MgCaO2 (space group R-3m) (-1.6% biaxial strain in the (0001) plane) was studied in r²SCAN+D3(BJ) (remark: without LO-TO splitting), where its top zone-centre optical mode equals 553 1/cm. Within HSE06, Cr3N (space group P6_322) (-4.5% biaxial strain in the (0001) plane, other dimensions held) (remark: without LO-TO splitting) is found to have a top zone-centre optical mode of 804 1/cm. CuAg2Sn (space group I4/mmm) was studied in PBEsol (remark: without LO-TO splitting), where its top zone-centre optical mode equals 162 1/cm. NbAu3 (space group P4/nmm) (on the lattice of VAu3) was studied in PBEsol (remark: without LO-TO splitting), where its top zone-centre optical mode equals 179 1/cm. Ca4Cu3AuGa2 (space group Cm) was studied in r2SCAN (remark: without LO-TO splitting), where its top zone-centre optical mode equals 212 1/cm. Cs2TeCl4I2 (space group I4/mmm) (at 3 GPa) was studied in PBEsol (remark: without LO-TO splitting), where its top zone-centre optical mode equals 277 1/cm. Within PBEsol, In3B2P3As2 (space group Imm2) (remark: without LO-TO splitting) is found to have a top zone-centre optical mode of 569 1/cm. Within r2SCAN, Ti2Si (space group I4/mcm) (remark: without LO-TO splitting) is found to have a top zone-centre optical mode of 453 1/cm. Within PBEsol, B4PAs2Sb (space group Pmm2) (remark: without LO-TO splitting) is found to have a top zone-centre optical mode of 723 1/cm. Within rVV10, IBr3 (space group P-1) (at 3 GPa) (remark: without LO-TO splitting) is found to have a top zone-centre optical mode of 209 1/cm. Within PET-MAD-S 1.6 (machine-learned potential), VNbWC3 (space group I4mm) (+1.5% uniaxial strain along [100]) (remark: without LO-TO splitting) is found to have a top zone-centre optical mode of 724 1/cm. Within rVV10, LaHBr2 (space group R3m) (remark: without LO-TO splitting) is found to have a top zone-centre optical mode of 997 1/cm. Within PBEsol, CoBiTe (space group Pmn21) (remark: without LO-TO splitting) is found to have a top zone-centre optical mode of 241 1/cm. Within PBEsol, RuPt2Au (space group P4/mmm) (remark: without LO-TO splitting) is found to have a top zone-centre optical mode of 228 1/cm. LaCu2GaGe (space group I4mm) was studied in HSE06 (remark: without LO-TO splitting), where its top zone-centre optical mode equals 213 1/cm. Within PBEsol, Sc5Nb2O12 (space group C2/m) (-0.5% biaxial strain in the (100) plane) (remark: without LO-TO splitting) is found to have a top zone-centre optical mode of 781 1/cm. Within PBEsol, NbSiP (space group P4/nmm) (+3% shear strain between [001] and [110]) (remark: without LO-TO splitting) is found to have a top zone-centre optical mode of 473 1/cm. full-Heusler ZrRu2Sn (-1% biaxial strain in the (001) plane) was studied in rev-vdW-DF2 (remark: without LO-TO splitting), where its top zone-centre optical mode equals 210 1/cm. Within PBEsol, Al4CO4 (space group Cmc2_1) (+2.25% uniaxial strain along [001]) (remark: without LO-TO splitting) is found to have a top zone-centre optical mode of 886 1/cm. Within PBEsol, CsOsF6 (space group R-3) (-3% uniaxial strain along [1-100]) (remark: without LO-TO splitting) is found to have a top zone-centre optical mode of 664 1/cm. Within PBEsol, NaLuSb2O6 (space group R3) (on the lattice of NaLuBi2O6) (remark: without LO-TO splitting) is found to have a top zone-centre optical mode of 610 1/cm. Within HSE12, NiAu2Sn2 (space group P-6m2) (remark: without LO-TO splitting) is found to have a top zone-centre optical mode of 188 1/cm. BeAg2SnS4 (space group I-42m) was studied in PET-OMAD-S (machine-learned potential) (remark: without LO-TO splitting), where its top zone-centre optical mode equals 548 1/cm. CsPbCl3 (space group Pm-3m) (on the lattice of CsYbCl3) was studied in HSE06 (remark: without LO-TO splitting), where its top zone-centre optical mode equals 180 1/cm.